Ac1 Ce2 Cu1 N4 (space group Cmcm) by r²SCAN+SOC → VB spin splitting 0.00 meV, linear-in-k valence-band spin-splitting parameter 0.00 eV Å, conduction-band spin splitting 0.00 meV, spin-splitting strength α in the conduction band 0.00 eV Å
K1 Mn1 O4 (space group Pnma) by r²SCAN+SOC → VB spin splitting 0.00 meV, linear-in-k valence-band spin-splitting parameter 0.00 eV Å, conduction-band spin splitting 0.00 meV, spin-splitting strength α in the conduction band 0.00 eV Å
CsCu2NbTe4 (space group Pna21) by r²SCAN+SOC → VB spin splitting 0.00 meV, linear-in-k valence-band spin-splitting parameter 0.09 eV Å, conduction-band spin splitting 7 meV
Cs1 H1 O1 (space group P21/m) by r²SCAN+SOC → VB spin splitting 0.00 meV, linear-in-k valence-band spin-splitting parameter 0.00 eV Å, conduction-band spin splitting 0.00 meV, spin-splitting strength α in the conduction band 0.00 eV Å
C1 Cu1 N1 S1 (space group P63mc) by r²SCAN+SOC → VB spin splitting 0.00 meV, conduction-band spin splitting 0.00 meV
AgAlBr3Cl (space group P1) by r²SCAN+SOC → VB spin splitting 8 meV, linear-in-k valence-band spin-splitting parameter 0.10 eV Å, conduction-band spin splitting 0.00 meV
SrBiO2Cl (space group Cmcm) by r²SCAN+SOC → VB spin splitting 0.00 meV, linear-in-k valence-band spin-splitting parameter 0.00 eV Å, conduction-band spin splitting 0.00 meV, spin-splitting strength α in the conduction band 0.00 eV Å
K2 S6 Sb2 Ti1 (space group C2/m) by r²SCAN+SOC → VB spin splitting 0.00 meV, linear-in-k valence-band spin-splitting parameter 0.00 eV Å, conduction-band spin splitting 0.00 meV, spin-splitting strength α in the conduction band 0.00 eV Å
Cl1 Fr1 O2 Se1 (space group P21/m) by r²SCAN+SOC → VB spin splitting 0.00 meV, linear-in-k valence-band spin-splitting parameter 0.00 eV Å, conduction-band spin splitting 0.00 meV, spin-splitting strength α in the conduction band 0.00 eV Å
RaSiAs2 (space group I-42d) by r²SCAN+SOC → VB spin splitting 13 meV, linear-in-k valence-band spin-splitting parameter 0.27 eV Å, conduction-band spin splitting 0.00 meV
Cl6 Pb1 Rb2 Zn1 (space group R-3) by r²SCAN+SOC → VB spin splitting 0.00 meV, linear-in-k valence-band spin-splitting parameter 0.00 eV Å, conduction-band spin splitting 0.00 meV, spin-splitting strength α in the conduction band 0.00 eV Å
K2Li4SbAs (space group Pmm2) by r²SCAN+SOC → VB spin splitting 0.00 meV, conduction-band spin splitting 0.00 meV, spin-splitting strength α in the conduction band 0.05 eV Å
C5H2F2N2O3 (space group P21/c) by r²SCAN+SOC → VB spin splitting 0.00 meV, linear-in-k valence-band spin-splitting parameter 0.00 eV Å, conduction-band spin splitting 0.00 meV, spin-splitting strength α in the conduction band 0.00 eV Å
Ag3 Br5 Cs2 (space group C2/m) by r²SCAN+SOC → VB spin splitting 0.00 meV, linear-in-k valence-band spin-splitting parameter 0.00 eV Å, conduction-band spin splitting 0.00 meV, spin-splitting strength α in the conduction band 0.00 eV Å
Al2 Ba3 Cl2 O5 (space group I213) by r²SCAN+SOC → VB spin splitting 4 meV, conduction-band spin splitting 0.00 meV
15R-ZnS by r²SCAN+SOC → VB spin splitting 0.00 meV, conduction-band spin splitting 0.00 meV
Ba2 Br1 H1 O1 (space group Cmme) by r²SCAN+SOC → VB spin splitting 0.00 meV, linear-in-k valence-band spin-splitting parameter 0.00 eV Å, conduction-band spin splitting 0.00 meV, spin-splitting strength α in the conduction band 0.00 eV Å
Cs3 K2 O6 Tc1 (space group C2/m) by r²SCAN+SOC → VB spin splitting 0.00 meV, linear-in-k valence-band spin-splitting parameter 0.00 eV Å, conduction-band spin splitting 0.00 meV, spin-splitting strength α in the conduction band 0.00 eV Å
BiS2 (space group P21) by r²SCAN+SOC → VB spin splitting 26 meV, conduction-band spin splitting 120 meV, spin-splitting strength α in the conduction band 0.66 eV Å
C26H18I2N2Pd (space group P-1) by r²SCAN+SOC → VB spin splitting 0.00 meV, linear-in-k valence-band spin-splitting parameter 0.00 eV Å, conduction-band spin splitting 0.00 meV, spin-splitting strength α in the conduction band 0.00 eV Å
C32H22O2 (space group P-1) by r²SCAN+SOC → VB spin splitting 0.00 meV, linear-in-k valence-band spin-splitting parameter 0.00 eV Å, conduction-band spin splitting 0.00 meV, spin-splitting strength α in the conduction band 0.00 eV Å
CaWO4 (space group P2/c) by r²SCAN+SOC → VB spin splitting 0.00 meV, linear-in-k valence-band spin-splitting parameter 0.00 eV Å, conduction-band spin splitting 0.00 meV, spin-splitting strength α in the conduction band 0.00 eV Å
C10H14O4Pd (space group P21/c) by r²SCAN+SOC → VB spin splitting 0.00 meV, linear-in-k valence-band spin-splitting parameter 0.00 eV Å, conduction-band spin splitting 0.00 meV, spin-splitting strength α in the conduction band 0.00 eV Å
α-K2Te2 by r²SCAN+SOC → VB spin splitting 0.00 meV, conduction-band spin splitting 0.00 meV